wurtzite aluminium nitride, (0001)-plane biaxial strain: +1% / LDA / m_e*: 0.33 m₀